monoclinic GaBiCl6 (Cm) by rev-vdW-DF2 -> E_f -1.1 eV/atom
monoclinic MnReGe2 (P2_1) by r2SCAN -> calculated density 11.10 g/cm³, energy above the convex hull of competing phases 88 meV atom⁻¹, E_coh per atom 4.62 eV/atom, total density of states (TDOS) at E_F 0.46 per eV per atom
tetragonal ZrZnCaS4(1 1 0) surface (P4_122) by r2SCAN -> surface formation energy 0.5 J/m2
rhombohedral Rh3CoO6 (R3m) by r2SCAN (remark: the magnetic order is undecided) -> site magnetic moment (max.) 2.39 Bohr magnetons, magnetisation μ_0M 0.00 T, Fermi-level spin polarization magnitude 67 %, ferromagnetic stabilization energy relative to the lowest competing magnetic order -9 meV per magnetic atom